First-principles data

Cl-atom loss on electron ionization of gaseous ClCO (products: CO⁺ + Cl + 2 e⁻) by B2GP-PLYP-D3(BJ)//ωB97X-D3(BJ) (remark: not checked against measurements) → thermochemical threshold Eth(0 K) 14.34 eV
reaction GeHCl(g) + e⁻ → GeH(g) + Cl⁻(g) by r²SCAN-D4//ωB97X-D3(BJ) (remark: not checked against measurements) → thermochemical threshold Eth(0 K) 0.50 eV